First-principles data

With r2SCAN meta-GGA, we obtain for Mg$_{2}$Se$_{4}$TeZn$_{3}$ (No. 44) (at a pressure of 4 GPa) a lattice constant a of 4.049 Å, a lattice constant b of 4.073 Å, a lattice constant c of 28.83 Å, a density of 4.807 g/cm³, a mean distance to the nearest neighbour of 2.467 Å and a shortest distance from Zn to its first shell of neighbours of 2.427 Å.
Calculations on InAl5N4P2 (P3m1) with r2SCAN meta-GGA yield a formation energy of -0.91 eV per atom.
Calculations on CdCl$_{4}$Na$_{2}$ (No. 65) with DFT (PBEsol) yield a formation energy of -1.56 eV per atom.
With DFT (PBEsol), we obtain for CdTe$_{5}$Zn$_{4}$ (No. 156) ((0001) biaxial strain, ε = +2%) (remark: without LO-TO splitting) a highest zone-center phonon of 195 cm⁻¹.
Calculations on Li4OBr2 (I4/mmm) (+1.5% uniaxial strain along [110]) with HSE06 hybrid DFT yield a lowest optical phonon at the zone centre (negative if imaginary) of 82.25 cm⁻¹.
Calculations on Mg3MoP4 (Pmn21) (-1% uniaxial strain along [100]) with optB86b-vdW yield a computed band gap of 0.74 eV.
With OFR2, we obtain for tetragonal BaO$_{2}$ ([001], [110] shear strain component = +4.5%) a computed smallest direct gap of 2.331 eV.
With r2SCAN meta-GGA, we obtain for Cu$_{3}$Ir (No. 47) a phonon-limited resistivity at 300 K of 10.1 μΩ cm.
With DFT (PBEsol), we obtain for As$_{2}$MgSi (No. 8) a shear modulus (Hill average) of 24.62 GPa, a Young's modulus (Hill average) of 65.00 GPa, a Poisson's ratio (Hill average) of 0.320, a longitudinal speed of sound in a polycrystal of 5.096 km/s, a transverse speed of sound in a polycrystal of 2.621 km/s and an elastic Debye temperature of 305.4 K.
Calculations on BaZn$_{5}$ (No. 191) with HSE06 hybrid DFT yield a volume of 21.8 Å³ per atom.
With MS-B86bl, we obtain for Al$_{2}$LaSb (No. 123) a density of states within about 0.2 eV of the Fermi level of 0.482 states/eV per atom.
With HSE12s, we obtain for Ge$_{2}$InScSe$_{5}$ (No. 156) a computed band gap of 0.00 eV.